Crystal & System & Functional & Remark & Result \\
\hline
gas-phase reaction WCl5 + SiF(OSiH3)3 → WCl4F + SiCl(OSiH3)3 & second reactant: a molecular model of a fluoride; surface modeled: silica & transition-state theory with Eckart tunneling on r²SCAN-D4//ωB97X-D3(BJ) & not checked against measurements; strong spin-orbit coupling is left out & log₁₀ of the second-order rate constant (cm³ molecule⁻¹ s⁻¹) in the infinite-pressure limit at 100 °C -26.6; log₁₀ of the second-order rate constant (cm³ molecule⁻¹ s⁻¹) in the infinite-pressure limit at 200 °C -24.4; log₁₀ of the second-order rate constant (cm³ molecule⁻¹ s⁻¹) in the infinite-pressure limit at 300 °C -22.9; log₁₀ of the second-order rate constant (cm³ molecule⁻¹ s⁻¹) in the infinite-pressure limit at 400 °C -21.8 \\
abstraction reaction TaCl$_5$ + CH$_3$ → TaCl$_4$ + CH$_3$Cl in the gas phase & - & transition-state theory with Eckart tunneling on CCSD(T)//ωB97X-D3(BJ) & not checked against measurements; strong spin-orbit coupling is left out; its basis overbinds saddles with such heavy atoms, so the barrier is probably too low & log₁₀ of the second-order rate constant (cm³ molecule⁻¹ s⁻¹) in the infinite-pressure limit at 100 °C -19.3; log₁₀ of the second-order rate constant (cm³ molecule⁻¹ s⁻¹) in the infinite-pressure limit at 200 °C -17.9; log₁₀ of the second-order rate constant (cm³ molecule⁻¹ s⁻¹) in the infinite-pressure limit at 300 °C -16.9; log₁₀ of the second-order rate constant (cm³ molecule⁻¹ s⁻¹) in the infinite-pressure limit at 400 °C -16.2 \\
gas-phase addition pathway from WO$_2$Cl$_2$ + HCl to WO(OH)Cl$_3$ & - & transition-state theory with Eckart tunneling on PBE0-D3(BJ)//ωB97X-D3(BJ) & not checked against measurements; part of the path wasn't followed, so the barrier may be higher; may be far slower at low pressure & log₁₀ of the second-order rate constant (cm³ molecule⁻¹ s⁻¹) in the infinite-pressure limit at 100 °C -17.3; log₁₀ of the second-order rate constant (cm³ molecule⁻¹ s⁻¹) in the infinite-pressure limit at 200 °C -16.5; log₁₀ of the second-order rate constant (cm³ molecule⁻¹ s⁻¹) in the infinite-pressure limit at 300 °C -15.9; log₁₀ of the second-order rate constant (cm³ molecule⁻¹ s⁻¹) in the infinite-pressure limit at 400 °C -15.5 \\
protolytic elimination of HCl from BCl$_3$ + N$_2$H$_4$ to form BCl$_2$NHNH$_2$ in the gas phase & - & transition-state theory with Eckart tunneling on r²SCAN-D4//ωB97X-D3(BJ) & the same calculation in ωB97M-V missed its lab check on rates & log₁₀ of the second-order rate constant (cm³ molecule⁻¹ s⁻¹) in the infinite-pressure limit at 100 °C -12.6; log₁₀ of the second-order rate constant (cm³ molecule⁻¹ s⁻¹) in the infinite-pressure limit at 200 °C -12.8; log₁₀ of the second-order rate constant (cm³ molecule⁻¹ s⁻¹) in the infinite-pressure limit at 300 °C -12.9; log₁₀ of the second-order rate constant (cm³ molecule⁻¹ s⁻¹) in the infinite-pressure limit at 400 °C -13.0 \\
O-atom transfer RhCl(CO)$_2$(g) + N$_2$O(g) → RhOCl(CO)$_2$(g) + N$_2$(g) & - & transition-state theory with Eckart tunneling on r²SCAN-D4//ωB97X-D3(BJ) & the same calculation in ωB97M-V missed its lab check on rates; needs a change of spin, so may be far slower & log10 of the singlet-channel high-pressure limiting rate coefficient in cm³ molecule⁻¹ s⁻¹ at 100 °C -26.7; log10 of the singlet-channel high-pressure limiting rate coefficient in cm³ molecule⁻¹ s⁻¹ at 200 °C -23.8; log10 of the singlet-channel high-pressure limiting rate coefficient in cm³ molecule⁻¹ s⁻¹ at 300 °C -21.9; log10 of the singlet-channel high-pressure limiting rate coefficient in cm³ molecule⁻¹ s⁻¹ at 400 °C -20.5 \\
protolytic elimination of HCl from MoOCl$_4$ + CH$_3$OH to form MoO(CH$_3$O)Cl$_3$ in the gas phase & - & transition-state theory with Eckart tunneling on ωB97M-V//ωB97X-D3(BJ) & this method missed its lab check on rates & log₁₀ of the second-order rate constant (cm³ molecule⁻¹ s⁻¹) in the infinite-pressure limit at 100 °C -14.9; log₁₀ of the second-order rate constant (cm³ molecule⁻¹ s⁻¹) in the infinite-pressure limit at 200 °C -14.8; log₁₀ of the second-order rate constant (cm³ molecule⁻¹ s⁻¹) in the infinite-pressure limit at 300 °C -14.6; log₁₀ of the second-order rate constant (cm³ molecule⁻¹ s⁻¹) in the infinite-pressure limit at 400 °C -14.5 \\
Zn(C₂H₅)₂ + (CH₃)₂NNH₂ → Zn(CH₃N(CH₃)NH)(C₂H₅) + C₂H₆ (protonolysis, gas phase) & - & transition-state theory with Eckart tunneling on r²SCAN-D4//ωB97X-D3(BJ) & the same calculation in ωB97M-V missed its lab check on rates & log₁₀ of the second-order rate constant (cm³ molecule⁻¹ s⁻¹) in the infinite-pressure limit at 100 °C -24.8; log₁₀ of the second-order rate constant (cm³ molecule⁻¹ s⁻¹) in the infinite-pressure limit at 200 °C -23.0; log₁₀ of the second-order rate constant (cm³ molecule⁻¹ s⁻¹) in the infinite-pressure limit at 300 °C -21.7; log₁₀ of the second-order rate constant (cm³ molecule⁻¹ s⁻¹) in the infinite-pressure limit at 400 °C -20.8 \\
gas-phase silylation Ir(acac)(CO)2 + SiH2Cl2 → Ir(SiHCl2)(CO)2 + Hacac & Hacac: acetylacetone (enol), acac: acetylacetonate & transition-state theory with Eckart tunneling on PBE0-D3(BJ)//ωB97X-D3(BJ) & not checked against measurements & log₁₀ of the second-order rate constant (cm³ molecule⁻¹ s⁻¹) in the infinite-pressure limit at 100 °C -26.2; log₁₀ of the second-order rate constant (cm³ molecule⁻¹ s⁻¹) in the infinite-pressure limit at 200 °C -23.7; log₁₀ of the second-order rate constant (cm³ molecule⁻¹ s⁻¹) in the infinite-pressure limit at 300 °C -22.0; log₁₀ of the second-order rate constant (cm³ molecule⁻¹ s⁻¹) in the infinite-pressure limit at 400 °C -20.8 \\
gas-phase reaction Ru(C2H5)Cp(CO) + SiH3NHSiH3 → RuH(N(SiH3)2)(C2H5)Cp(CO) & second reactant: a molecular model of an imide bridge; surface modeled: silicon nitride & transition-state theory with Eckart tunneling on PBE0-D3(BJ)//ωB97X-D3(BJ) & not checked against measurements & log₁₀ of the second-order rate constant (cm³ molecule⁻¹ s⁻¹) in the infinite-pressure limit at 100 °C -25.2; log₁₀ of the second-order rate constant (cm³ molecule⁻¹ s⁻¹) in the infinite-pressure limit at 200 °C -23.3; log₁₀ of the second-order rate constant (cm³ molecule⁻¹ s⁻¹) in the infinite-pressure limit at 300 °C -22.0; log₁₀ of the second-order rate constant (cm³ molecule⁻¹ s⁻¹) in the infinite-pressure limit at 400 °C -21.1 \\
exchange reaction Ir(CH$_2$CHCH$_2$)(CO)$_3$(g) + AlH$_3$(g) → IrH(CO)$_3$(g) + AlH$_2$(CH$_2$CHCH$_2$)(g) & - & transition-state theory with Eckart tunneling on PBE0-D3(BJ)//ωB97X-D3(BJ) & not checked against measurements & log₁₀ of the second-order rate constant (cm³ molecule⁻¹ s⁻¹) in the infinite-pressure limit at 100 °C -13.8; log₁₀ of the second-order rate constant (cm³ molecule⁻¹ s⁻¹) in the infinite-pressure limit at 200 °C -13.7; log₁₀ of the second-order rate constant (cm³ molecule⁻¹ s⁻¹) in the infinite-pressure limit at 300 °C -13.5; log₁₀ of the second-order rate constant (cm³ molecule⁻¹ s⁻¹) in the infinite-pressure limit at 400 °C -13.4 \\
protolytic elimination of HCl from BCl$_3$ + HI to form BCl$_2$I in the gas phase & - & transition-state theory with Eckart tunneling on PW6B95-D3(BJ)//ωB97X-D3(BJ) & the same calculation in ωB97M-V missed its lab check on rates & log₁₀ of the second-order rate constant (cm³ molecule⁻¹ s⁻¹) in the infinite-pressure limit at 100 °C -27.0; log₁₀ of the second-order rate constant (cm³ molecule⁻¹ s⁻¹) in the infinite-pressure limit at 200 °C -23.9; log₁₀ of the second-order rate constant (cm³ molecule⁻¹ s⁻¹) in the infinite-pressure limit at 300 °C -21.9; log₁₀ of the second-order rate constant (cm³ molecule⁻¹ s⁻¹) in the infinite-pressure limit at 400 °C -20.5 \\
exchange reaction SiHCl$_3$(g) + AlH(CH$_3$)$_2$(g) → SiH$_2$Cl$_2$(g) + Al(CH$_3$)$_2$Cl(g) & - & transition-state theory with Eckart tunneling on CCSD(T)//ωB97X-D3(BJ) & not checked against measurements; overstated, as the saddle lies below the reactants & log₁₀ of the second-order rate constant (cm³ molecule⁻¹ s⁻¹) in the infinite-pressure limit at 100 °C -15.9; log₁₀ of the second-order rate constant (cm³ molecule⁻¹ s⁻¹) in the infinite-pressure limit at 200 °C -15.7; log₁₀ of the second-order rate constant (cm³ molecule⁻¹ s⁻¹) in the infinite-pressure limit at 300 °C -15.5; log₁₀ of the second-order rate constant (cm³ molecule⁻¹ s⁻¹) in the infinite-pressure limit at 400 °C -15.4 \\
gas-phase addition pathway from MoO$_2$F$_2$ + H$_2$ to MoH(O)(OH)F$_2$ & - & transition-state theory with Eckart tunneling on PW6B95-D3(BJ)//ωB97X-D3(BJ) & not checked against measurements; may be far slower at low pressure & log₁₀ of the second-order rate constant (cm³ molecule⁻¹ s⁻¹) in the infinite-pressure limit at 100 °C -33.6; log₁₀ of the second-order rate constant (cm³ molecule⁻¹ s⁻¹) in the infinite-pressure limit at 200 °C -29.2; log₁₀ of the second-order rate constant (cm³ molecule⁻¹ s⁻¹) in the infinite-pressure limit at 300 °C -26.3; log₁₀ of the second-order rate constant (cm³ molecule⁻¹ s⁻¹) in the infinite-pressure limit at 400 °C -24.1 \\
the gas-phase reaction CH3C(O)OH + Si(NH2)4 → NH3 + Si(NH2)3(OC(O)(CH3)) & second reactant: a molecular model of an amino group; surface modeled: silicon nitride & transition-state theory with Eckart tunneling on CCSD(T)//ωB97X-D3(BJ) & not checked against measurements; overstated, as the saddle lies below the reactants & log₁₀ of the second-order rate constant (cm³ molecule⁻¹ s⁻¹) in the infinite-pressure limit at 100 °C -13.6; log₁₀ of the second-order rate constant (cm³ molecule⁻¹ s⁻¹) in the infinite-pressure limit at 200 °C -13.9; log₁₀ of the second-order rate constant (cm³ molecule⁻¹ s⁻¹) in the infinite-pressure limit at 300 °C -14.1; log₁₀ of the second-order rate constant (cm³ molecule⁻¹ s⁻¹) in the infinite-pressure limit at 400 °C -14.2 \\
gas-phase abstraction reaction of PtCl₂(CO)₂ with SiCl₃ to give PtCl(CO)₂ and SiCl₄ & - & transition-state theory with Eckart tunneling on ωB97M-V//ωB97X-D3(BJ) & not checked against measurements; overstated, as the saddle lies below the reactants; strong spin-orbit coupling is left out & log₁₀ of the second-order rate constant (cm³ molecule⁻¹ s⁻¹) in the infinite-pressure limit at 100 °C -9.6; log₁₀ of the second-order rate constant (cm³ molecule⁻¹ s⁻¹) in the infinite-pressure limit at 200 °C -9.7; log₁₀ of the second-order rate constant (cm³ molecule⁻¹ s⁻¹) in the infinite-pressure limit at 300 °C -10.3; log₁₀ of the second-order rate constant (cm³ molecule⁻¹ s⁻¹) in the infinite-pressure limit at 400 °C -10.9 \\
exchange reaction SiF$_4$(g) + Al(CH$_3$)$_2$Cl(g) → SiClF$_3$(g) + Al(CH$_3$)$_2$F(g) & - & transition-state theory with Eckart tunneling on PW6B95-D3(BJ)//ωB97X-D3(BJ) & not checked against measurements & log₁₀ of the second-order rate constant (cm³ molecule⁻¹ s⁻¹) in the infinite-pressure limit at 100 °C -17.4; log₁₀ of the second-order rate constant (cm³ molecule⁻¹ s⁻¹) in the infinite-pressure limit at 200 °C -16.8; log₁₀ of the second-order rate constant (cm³ molecule⁻¹ s⁻¹) in the infinite-pressure limit at 300 °C -16.4; log₁₀ of the second-order rate constant (cm³ molecule⁻¹ s⁻¹) in the infinite-pressure limit at 400 °C -16.1 \\